With r2SCAN, we obtain for CuBi₂KS₄ (space group Cmc2₁) a rigidity modulus of 20 GPa and a Young's modulus of 49 GPa.

Calculations on Co3Sn2 (space group R-3m) with r2SCAN yield a rigidity modulus of 61 GPa and a Young's modulus of 154 GPa.

Calculations on Ni₂CeSi₃ (space group I4/mmm) with r2SCAN yield a rigidity modulus of 85 GPa and a Young's modulus of 214 GPa.

With r²SCAN+rVV10, we obtain for InTeS (space group P2₁/c) a rigidity modulus of 16 GPa and a Young's modulus of 41 GPa.

With r²SCAN+U, we obtain for ordered Sr₁.₇₅Ca₀.₂₅MnFeO₆ (space group R3m) a rigidity modulus of 102 GPa and a Young's modulus of 252 GPa.

Calculations on Pd7Au (space group Fm-3m) with r2SCAN yield a rigidity modulus of 54 GPa and a Young's modulus of 146 GPa.

With r2SCAN, we obtain for ordered K₀.₅Na₀.₅MgSi₂O₅F (space group C2) a rigidity modulus of 29 GPa and a Young's modulus of 77 GPa.

Calculations on AuAg₂Br₆ (space group P2₁/c) with r²SCAN+rVV10 yield a rigidity modulus of 7 GPa and a Young's modulus of 19 GPa.

Calculations on VTi₄Si₃ (space group I4/mcm) with r²SCAN+rVV10 yield a rigidity modulus of 96 GPa and a Young's modulus of 241 GPa.

Calculations on TlBO₂ (thallium metaborate) (space group P4₁) with r2SCAN yield a rigidity modulus of 14 GPa and a Young's modulus of 34 GPa.

With r2SCAN, we obtain for A15 V₃Ge a rigidity modulus of 67 GPa and a Young's modulus of 181 GPa.

Calculations on Bi₇O₅F₁₁ (space group C2) with r2SCAN yield a rigidity modulus of 31 GPa and a Young's modulus of 81 GPa.

With r²SCAN+rVV10, we obtain for SnAgLi₃ (space group R3m) a rigidity modulus of 22 GPa and a Young's modulus of 55 GPa.

Calculations on TaWB (space group Cm) with r2SCAN yield a rigidity modulus of 191 GPa and a Young's modulus of 473 GPa.

Calculations on Al₂TeSe₂ (space group I4₁md) with r²SCAN+rVV10 yield a rigidity modulus of 20 GPa and a Young's modulus of 49 GPa.

Calculations on Hf2PdSb3 (space group P-4m2) with r2SCAN yield a rigidity modulus of 39 GPa and a Young's modulus of 105 GPa.

With r2SCAN, we obtain for SrLa2O4 (space group Fd-3m) a rigidity modulus of 33 GPa and a Young's modulus of 88 GPa.

Calculations on AlNa₃K₆Sb₄ (space group P6₃/mmc) with r²SCAN+rVV10 yield a rigidity modulus of 12 GPa and a Young's modulus of 30 GPa.

With r²SCAN+rVV10, we obtain for Cd₂Sr₃Li₅ (space group Cmmm) a rigidity modulus of 8 GPa and a Young's modulus of 21 GPa.

With r2SCAN, we obtain for CrMoNb₂ (space group Immm) a rigidity modulus of 68 GPa and a Young's modulus of 177 GPa.

With r2SCAN, we obtain for Zr2Te (space group Pnma) a rigidity modulus of 53 GPa and a Young's modulus of 137 GPa.

Calculations on Mg2HfIn3 (space group P4/mmm) with r2SCAN yield a rigidity modulus of 22 GPa and a Young's modulus of 60 GPa.

With r2SCAN, we obtain for RhIn₇Sc₈F₄₈ (space group R3̄) a rigidity modulus of 24 GPa and a Young's modulus of 46 GPa.

Calculations on NaSrBO₃ (sodium strontium orthoborate) (space group P2₁/c) with r2SCAN yield a rigidity modulus of 40 GPa and a Young's modulus of 104 GPa.

Calculations on TiSb₃C₈N₈H₂₀F₂₄ (space group P1) with r²SCAN+rVV10 yield a rigidity modulus of 9 GPa and a Young's modulus of 22 GPa.

With r2SCAN, we obtain for alpha-Li2IrO3 (space group C2/m) a rigidity modulus of 67 GPa and a Young's modulus of 173 GPa.

Calculations on Hf₅Sc (space group P6̄2m) with r2SCAN yield a rigidity modulus of 61 GPa and a Young's modulus of 153 GPa.

Calculations on ordered SrZr₀.₇₅Ti₀.₂₅O₃ (space group P1̄) with r2SCAN yield a rigidity modulus of 90 GPa and a Young's modulus of 229 GPa.

Calculations on Ir₄Fe (space group I4/m) with r²SCAN+rVV10 yield a rigidity modulus of 184 GPa and a Young's modulus of 466 GPa.

Calculations on NiAl2 (space group I4/mmm) with r2SCAN yield a rigidity modulus of 77 GPa and a Young's modulus of 192 GPa.

Calculations on Sb₂AsS₂ (space group C2/m) with r²SCAN+D4 yield a rigidity modulus of 21 GPa and a Young's modulus of 52 GPa.

Calculations on Rh₅ZrY₄ (space group P4/mmm) with r2SCAN yield a rigidity modulus of 36 GPa and a Young's modulus of 98 GPa.